{"formula": "Ni2AuAl", "sg": "P4/mmm", "xc": "SCAN", "mean atomic volume [Å3/atom]": 12.4}
{"formula": "Ta2Pb", "sg": "I4/mmm", "xc": "PBEsol", "mean atomic volume [Å3/atom]": 19.4}
{"formula": "Y3Ga5O4", "sg": "C2", "xc": "HSE06", "mean atomic volume [Å3/atom]": 17.9}
{"formula": "eta-trimanganese dinitride", "sg": "I4/mmm", "case": "biaxial ε_∥ = +1.5%, (001) plane", "xc": "PET-OMat-S (machine-learned potential)", "mean atomic volume [Å3/atom]": 9.9}